DFT results

In-Zn-O in the amorphous phase (In:Zn at. ratio 1:5), Zn atom (bonded to 4 O; 3.38 Å from the defect) at an O vacancy with one H 2.6 Å away (charge +1; as H on metal; the missing O was bonded to 1 In and 3 Zn; the metals nearest to the vacant site are Zn at 2.4 Å, Zn at 2.6 Å, Zn at 2.7 Å, In at 2.9 Å and Zn at 3.1 Å) / DFT-r2SCAN (remark: such values missed their lab check; a learned potential made the glass; includes a lasting rearrangement of the glass) / quadrupole coupling C_Q of ⁶⁷Zn -21.2 MHz / field-gradient asymmetry η 0.82
amorphous oxide with a metal composition of In:Ga:Zn = 2:1:3, Zn atom (bonded to 5 O; 3.49 Å from the defect) at interstitial H (charge +1; as a hydroxyl; nearest metals In at 2.5 Å, Zn at 2.6 Å, In at 2.6 Å, Zn at 2.7 Å and Zn at 2.8 Å) / DFT-r2SCAN (remark: such values missed their lab check; a learned potential made the glass) / quadrupole coupling C_Q of ⁶⁷Zn 13.3 MHz / field-gradient asymmetry η 0.56